vacancy-compensated Gd-doped Hf0.5Zr0.5O2 in the antipolar Pbca structure, 12.5% Gd on cation sites, 3.12% V_O on O sites, clamped to the polar phase's (111) plane at 0% biaxial strain, in its own lowest orientation, one quasi-random Hf14Zr14Gd4O62 cell; HSE06 on r2SCAN+rVV10 geometries (remark: not checked against measurements; 4f levels left out); top of the occupied states relative to that of the polar orthorhombic Pca2_1 film, anion-aligned: -0.06 eV; conduction band minimum relative to that of the polar Pca21 film (aligned at the anions): -0.03 eV
Sc-doped, O-deficient tetragonal HfO2 (P42/nmc) with Sc on 6.25% of cation sites and compensating vacancies on 1.56% of O sites, clamped to the polar phase's (111) plane at 0% biaxial strain, in its own lowest orientation, one quasi-random Hf30Sc2O63 cell; HSE06 on r2SCAN+rVV10 geometries (remark: not checked against measurements; the tetragonal cell is distorted, and is tetragonal only on average); top of the occupied states relative to that of the polar orthorhombic Pca2_1 film, anion-aligned: -0.08 eV; conduction band minimum relative to that of the polar Pca21 film (aligned at the anions): 0.72 eV